First-principles data

At the B2GP-PLYP-D3(BJ)//ωB97X-D3(BJ) level, the dissociative (e,2e) reaction of gas-phase BaS leading to S⁺ and atomic Ba (remark: not checked against measurements) shows a thermodynamic threshold energy at 0 K of 14.68 eV.
At the r²SCAN+rVV10 level, a free-standing (010) film of 10 cation layers cut from β (C2/m) Ga2O3 (indexed on a 12.2 × 3.0 × 5.8 Å cell, with 7 H2O taken up on each face per 69 Å² cell) (remark: not checked against measurements) shows an interlayer relaxation between cation layers 1 and 2 relative to the bulk (numbered from the surface, averaged over both faces) of 2.0 %, an interlayer relaxation between cation layers 2 and 3 relative to the bulk (numbered from the surface, averaged over both faces) of -0.9 %, an interlayer relaxation between cation layers 3 and 4 relative to the bulk (numbered from the surface, averaged over both faces) of 0.5 %, an interlayer relaxation between cation layers 4 and 5 relative to the bulk (numbered from the surface, averaged over both faces) of -0.7 % and an interlayer relaxation between cation layers 5 and 6 relative to the bulk (numbered from the surface, averaged over both faces) of 0.3 %.
At the rev-vdW-DF2 with HSE06 band edges level, Zr_{Si} in Si (atoms exchanged with reservoirs of the pure elements) (remark: not checked against measurements) shows a defect formation enthalpy with the Fermi energy at midgap of 1.95 eV and a ground-state defect charge for EF − EV = Eg/2 of 0.00 e.
According to HSE06 on r²SCAN geometries, an O atom (bonded to 1 In and 3 Zn; 2.71 Å from the defect) at an O vacancy (charge 0; the missing O was bonded to 1 In, 1 Ga and 2 Zn; nearest metals Ga at 1.5 Å, In at 1.9 Å, Zn at 2.2 Å, Zn at 2.5 Å and In at 3.5 Å) in amorphous InGaZnO4 (cooled at 270 K/ps) (remark: such values missed their lab check; a learned potential made the glass) has a ¹⁷O QCC (C_Q) of 1.83 MHz.
At the LC-ωPBE-D3(BJ)/SMD//B3LYP-D4 with no outer waters level, the aqueous conversion of [Co(H2PO4)(H2O)5]⁺ (octahedral, quartet, ligand bound by 1 phosphoryl O, protonated at phosphoryl O ×2) to [Co(H2PO4)(H2O)4]⁺ (trigonal bipyramidal, quartet, ligand bound by 1 phosphoryl O, protonated at phosphoryl O ×2) (balanced by liquid water; ligand, in any protonation state: phosphate) (remark: not checked against measurements) shows a standard Gibbs free energy change at 25 °C of 16.5 kJ mol⁻¹.
At the transition-state theory on r²SCAN+rVV10 level, the reaction [C4H9S]* + Ru(EtCp)2 → EtCp* + [C4H9S]Ru(EtCp) (Ru(EtCp)2 = bis(ethylcyclopentadienyl)ruthenium) at a full inhibitor layer of butanethiol (bound by BuSH + OH* → C4H9S* + H2O; 2.7 per nm²), less one molecule per cell, on amorphous TiO2 film surface with an areal OH density of 4.1/nm² (supercell area 1.46 nm², p_gas = 10 Pa) (remark: not checked against measurements; a higher saddle may lie on the way; from a constrained structure, not a true saddle; one patch of a glass that a learned potential made; the constraint may raise the top; the products lie above the transition state; with estimated vibrations) shows an Arrhenius activation energy of the reaction from the adsorbed state at 250 °C of 2.05 eV, a log10 of the forward prefactor in s⁻¹ at 250 °C, with the adsorbed state as the initial state of 12.7, a log10 k_fwd (k_fwd in s⁻¹, adsorbed reactant) at 250 °C of -7.0 and a log10 of the reactive uptake coefficient at 250 °C of -18.3.
According to RPBE, Al1 Li2 Pd1 in #216 (remark: not checked against measurements) has a ρλ at constant λ of 8.52 ×10⁻¹⁶ Ω m².
According to ωB97M-V/SMD//B3LYP-D4, acid hydrolysis of the Si–O bond in the SiO2 cluster model Si(OSiH3)3-OSiH3 by aqueous H3O⁺ (3 additional explicit water molecules, 1 M etchant, associative mechanism) (remark: this method missed its lab check; the change with temperature is unreliable; the vibrations don't confirm a saddle; probably too high, as the hydronium must stay beside the bond) has a Gibbs free energy of activation ΔG‡ at 80 °C for the greatest climb from the reactants or any previously reached minimum of 111.6 kJ mol⁻¹, a log10 of the Eyring rate constant per bond (s⁻¹) at 80 °C and 1 M etchant of -3.6, a Gibbs free energy of activation ΔG‡ at 160 °C for the greatest climb from the reactants or any previously reached minimum of 129.6 kJ mol⁻¹ and a log10 of the Eyring rate constant per bond (s⁻¹) at 160 °C and 1 M etchant of -2.7.
According to ωB97M-V without VV10//ωB97X-D3(BJ), gaseous AlF3(NHMe2) (name: (dimethylamine)trifluoroaluminium) has a total dipole moment of 6.43 D.
According to LC-ωPBE-D3(BJ)/SMD//B3LYP-D4, the aqueous cleavage of the Si-O bond of SiF3-OSiH3 (a cluster model of SiO2) by water (helped by H2PO4⁻) (3 further explicit waters, etchant at 1 mol/L, an alternative to the lowest path found, associative path) (remark: this method missed its lab check) has a Gibbs free energy of activation ΔG‡ at 25 °C for the greatest climb from the reactants or any previously reached minimum of 59.8 kJ mol⁻¹.
At the detailed balance with unit sticking on rev-vdW-DF2 level, the CH3CH(CH3)CH2CH(CH3)CH3 adsorbate on Ru(0001) (remark: this method missed its lab check on binding energies) shows a log10 of the rate constant for desorption in s⁻¹ at 200 °C of 8.3, a log10 of the rate constant for desorption in s⁻¹ at 300 °C of 9.6 and a log10 of the rate constant for desorption in s⁻¹ at 400 °C of 10.6.
At the scalar-relativistic LDA level, an isolated pair of neutral K atoms (lowest electronic state found, spin-unrestricted) (remark: unlike r2SCAN's) shows a net number of unpaired electrons at 0.2 Å of 0.00 and a net number of unpaired electrons at 0.25 Å of 0.00.
According to r2SCAN, slip by 1/2[1-11] on (110) in CoAl in Pm-3m (under 3% tensile strain along the plane's normal, counting the work against that constant stress) (remark: not checked against measurements) has an unstable stacking energy, atoms relaxed laterally as well as along the fault normal of 1257 mJ/m² and a position of the unstable stacking fault as a fraction of the slip vector (normal and lateral relaxation) of 0.5.
At the optB88-vdW//r²SCAN+rVV10 level, the reaction NH2* + FC6H4NH2 → C6H5FN* + NH3 on a-Si3N4 surface bearing 4.3 NH2 groups and 4.3 NH groups per nm² (surface cell area 1.16 nm²) (remark: not checked against measurements; its edge-sharing tetrahedra may be unusually reactive; one patch of a glass that a learned potential made; the slab has a lower form) shows an energy change of reaction from isolated reactants to adsorbed products of -0.87 eV, a reaction energy including product desorption, relative to the separated reactants of -0.33 eV and a by-product desorption energy of 0.54 eV.
At the r2SCAN level, a Zn atom (neighbours O at 1.92, 1.94 and 1.98 Å; H at 1.68 Å; nearest metal Zn at 2.80 Å; 1.68 Å from the defect) at an O vacancy holding two H (charge +1; as two H on metals; the missing O was bonded to 1 In and 3 Zn; nearest metals Zn at 1.9 Å, Zn at 2.1 Å, Zn at 2.2 Å, In at 2.4 Å and Zn at 3.0 Å) in amorphous InZnO_x (In/Zn = 1/3) (remark: a learned potential made the glass; the structure isn't a minimum in HSE06; this form is never the stable one in HSE06) shows a spin-up minus spin-down s-electron count in the atomic PAW sphere of 0.000 electrons, a p component of the local spin magnetization in the PAW sphere of 0.018 electrons and a d spin density integrated over the atom's PAW sphere of 0.044 electrons.
According to r²SCAN on r²SCAN+rVV10 geometries, a Si atom (in H7NSi3; bonded to 3 H and N) of reacted trisilylamine (split into H7NSi3 (on Co and Si), H (on Co) and H (on Co and Si)) on clean CoSi2(111) surface with Si–Co–Si trilayer termination (θ = 0.91 nm⁻²) (remark: other products may be lower) has a ground-state Bader charge of Si of 2.71 e, a Q_Bader of Si (final state, incl. core-hole charge) of 1.95 e and an increase in the adsorbate's Bader electron population with the core hole (an overestimate of the charge transfer) of 0.62.
At the r²SCAN with spin–orbit coupling + Boltzmann transport with a constant mean free path level, As2 Sc3 in #62 (r2SCAN-optimized geometry with lattice parameters b < a < c) (remark: the same calculation in r2SCAN missed its lab check; the mean Hall coefficient's sign depends on the scattering that is assumed; so anisotropic that a polycrystal's value can lie far from the mean) shows an ordinary RH (B ∥ a, B → 0, 295 K) of -2.96 ×10⁻¹⁰ m³/C, a normal Hall coefficient at 295 K (low field along b, negative for n-type conduction) of 5.85 ×10⁻¹⁰ m³/C, an initial slope dρ_H/dB of the ordinary Hall resistivity at 295 K for B ∥ c (negative if electron-like) of -4.13 ×10⁻¹⁰ m³/C and a direction-averaged ordinary low-field Hall coefficient RH at 295 K (negative for electrons) of -0.413 ×10⁻¹⁰ m³/C.
According to detailed balance with unit sticking on rev-vdW-DF2, the MoF3 adsorbate on Mo(110) (remark: this method missed its lab check on binding energies; some starts fell apart, so it may be short-lived) has a log10 of the rate constant for desorption in s⁻¹ at 200 °C of -26.6, a log10 of the rate constant for desorption in s⁻¹ at 300 °C of -18.8 and a log10 of the rate constant for desorption in s⁻¹ at 400 °C of -13.4.
According to optB88-vdW//rev-vdW-DF2, adsorbed layer of F atoms on Rh(111) (supercell area of 1.01 nm²) (remark: at best metastable in rev-vdW-DF2; may be far too high, as forms that rebuild the surface were set aside) has an adsorbate formation energy averaged over the layer, 19.9 nm⁻², with the chemical potential set by F2(g) of -1.53 eV.
According to scalar-relativistic r²SCAN, a neutral Os atom interacting with a second neutral Os atom in vacuum (lowest-energy spin-unrestricted solution found) has a ⟨S²⟩ at 1 Å of 6.18, a ⟨S²⟩ at 1.1 Å of 6.01, a ⟨S²⟩ at 1.2 Å of 6.01, a ⟨S²⟩ at 1.3 Å of 2.01, a ⟨S²⟩ at 1.4 Å of 2.01 and a ⟨S²⟩ at 1.5 Å of 2.01.
At the r²SCAN + Landauer transport level, the asymmetric 60° grain boundary (3 1 -12)/(0 0 1) in D023 Al3Zr (remark: this method missed its lab check on pure metals' clean boundaries) shows an AR of 3.73 fΩ m², a ⟨R⟩ for electrons impinging from the (3 1 -12) grain of 61.2 %, a ⟨R⟩ for electrons impinging from the (0 0 1) grain of 49.6 % and a ballistic Landauer conductance per unit area of 0.1487 ×10¹⁵ S/m².
At the r²SCAN ΔSCF on r²SCAN+rVV10 geometries level, a surface Ni atom (bonded to 6 Al and 3 Ni, and to S of the adsorbate; 0.1 Å below the adsorbate-free surface's top heavy atom) beside intact adsorbed thiophene on clean (110)-oriented NiAl surface (θ = 1.08 nm⁻²) (remark: its lab check passed, but had no case like this) shows a BE(Ni 2p3/2) relative to the Fermi edge with single-line experimental calibration of 852.86 eV, a binding energy offset of the nickel 2p3/2 photoemission peak from the substrate's own peak of -0.01 eV, a Ni 2p3/2 core-level shift excluding final-state screening, relative to the same line of the substrate of 0.02 eV and a Ni 2p3/2 XPS shift due to final-state effects, measured from the substrate's own peak of -0.03 eV.
According to transition-state theory on rev-vdW-DF2//r²SCAN+rVV10, tetrakis(dimethylamido)hafnium adsorbed on a full inhibitor layer of 1-octanethiol (bound by OctSH → C8H17S* + ½ H2; 6.1 per nm²), less one molecule per cell, on pristine Cu(111) (supercell area 1.48 nm², p_gas = 10 Pa) (remark: not checked against measurements; with estimated vibrations) has a log10 of the fractional coverage of physisorbed or chemisorbed intact molecules in equilibrium with the gas at 250 °C, not counting reactions of -11.0.
At the r2SCAN level, H_{As} in Al1 As1 (neutral, H relaxed off-center, resembling a vacancy-interstitial pair) shows a minimum principal value of the onsite force-constant tensor Φii of the hydrogen atom of 1.7 eV/Å², a middle eigenvalue of the on-site force-constant matrix of H of 1.9 eV/Å² and a largest eigenvalue of the on-site force-constant matrix of H of 4.8 eV/Å².